| compound | case | theory | remark | core-level O 1s binding energy (from the vacuum level of the adsorbate-free surface, calibrated to one measured line) [eV] | core-level O 1s binding-energy shift (relative to the substrate's own line) [eV] |
|---|---|---|---|---|---|
| monoclinic HfO₂(-111) hydroxylated to 2.3 bridged and 2.3 terminal OH groups/nm² | surface O atom (bonded to 2 Hf, and to Al of the adsorbate; 0.7 Å below the adsorbate-free surface's top heavy atom) beside the adsorbed product of the step O-H* + AlMe3 → O-AlMe2* + CH4, 0.76 nm⁻² coverage | PBEsol ΔSCF on r2SCAN+rVV10 geometries | its lab check passed, but had no case like this; the product may have lower forms | 535.28 | -0.07 |
| SiO₂(101) (α-cristobalite, single SiOH: 4.9 nm⁻²) | surface O atom (bonded to Si, and to Sb of the adsorbate; 0.4 Å below the adsorbate-free surface's top heavy atom) beside the adsorbed product of the step O-Sb(OEt)2* + H → O-Sb(OEt)(OCHMe)* + H2 (earlier: Sb(OEt)3 binds at O-H and loses OEt as EtOH), 0.61 nm⁻² coverage | PBEsol ΔSCF on r2SCAN+rVV10 geometries | its lab check passed, but had no case like this; the product may have lower forms; less sure, as electrons probably drifted into a level that the hole pulls down | 537.10 | -0.84 |